Computed values

We ran HSE06 on the (001) surface of TiTa5 in P21/m (16.0 Å film) (remark: doubtful: it includes the strain energy of another functional's geometry) and found that its surface energy is 2.87 J/m².